Simulation summary

* K interstitial in a-NbN, relaxed from the largest voids, site-averaged: r²SCAN (remark: not checked against measurements; a learned potential made the glass; the glass settled further at some sites) solution energy with bulk potassium as the reference state 2.17 eV